{"compound": "InGaZnO4", "space_group": "P2/m", "system": "N on O's site next to Zn on Ga's site, Ga and Zn ordered in rows, charge +1, spin 1/2, on the O site with 2 Ga and 2 Zn at a mean 1.99 Å, about Cs symmetry, nucleus: Zn with 4 O at 1.98 to 2.20 Å and 1 N at 2.20 Å, 2.2 Å from the atom with the most spin, mean of 2 alike", "method": "PBEsol on HSE06 geometries", "remark": "this charge is never the stable one", "quadrupole coupling eQVzz/h of ⁶⁷Zn [MHz]": 20.1, "net spin on the atom (in its Voronoi cell) [electrons]": 0.038}